Computed values

According to PBEsol, TaSbO5 (space group Pmc21) (remark: doubtful: a reported test of magnetic order or of stability may not show what is said of it) has an atomic volume of 13.8 Å³/atom.